Simulation summary

## non-crystalline HfO₂ with 6.7 surface OH groups per square nanometer, reaction SiH3(nBu) → SiH2(nBu)* + H* (with one of the surface's OH pulled off it and onto the Si in the product's settled form, so that the unit has no bond to the surface; SiH3(nBu) = butylsilane), 1.19 nm² surface unit cell
rev-vdW-DF2//r2SCAN+rVV10 results
remark: r2SCAN+rVV10 missed its lab check on barriers; one patch of a glass that a learned potential made
reaction barrier from the adsorbed state: 1.05 eV
E_TS relative to the separated reactants: 0.34 eV

## clean TiN(100) surface, reaction [C6H13S]* + Mo(CO)6 → [C6H13S]Mo(CO)5* + CO at a full inhibitor layer of hexanethiol (bound by HexSH → C6H13S* + ½ H2; 5.6 per nm²), 1.78 nm² surface unit cell
r2SCAN+rVV10 results
remark: not checked against measurements; from a constrained structure, not a true saddle
E_TS relative to the separated reactants: 5.56 eV

## non-crystalline Ta₂O₅ with 4.7 surface OH groups per square nanometer, reaction Mo(MeCp)(CO)2(NO) → Mo(MeCp)(CO)(NO)* + CO (Mo(MeCp)(CO)2(NO) = dicarbonyl(methylcyclopentadienyl)(nitrosyl)molybdenum), 1.27 nm² surface unit cell
HSE06-D3(BJ)//r2SCAN+rVV10 results
remark: not checked against measurements; one patch of a glass that a learned potential made; other bonds change too; the slab has a lower form
reaction energy with the products still adsorbed, referenced to the separated reactants: -0.36 eV
ΔE_rxn (separated reactants → separated products): -0.13 eV
energy required to desorb the gaseous product: 0.23 eV

## non-crystalline Al₂O₃ with 7.2 surface OH groups per square nanometer, reaction MoCl5 → MoCl4* + Cl* at a full inhibitor layer of 1,2-ethanedithiol (bound by ethanedithiol + OH* → C2H5S2* + H2O; 2.7 per nm²), 1.11 nm² periodic slab, gas held at 10 Pa
transition-state theory on r2SCAN+rVV10 results
remark: not checked against measurements; from a constrained structure, not a true saddle; one patch of a glass that a learned potential made; the product can fall back, so it assumes a further step that takes 1 s; the slab has a lower form; with estimated vibrations
log10 of the site-normalised net rate (s⁻¹) at 250 °C, parallel reactions not considered: -11.7
log10 of the site-normalised net rate (s⁻¹) at 400 °C, parallel reactions not considered: -12.2
log10 of the site-normalised net rate (s⁻¹) at 550 °C, parallel reactions not considered: -12.4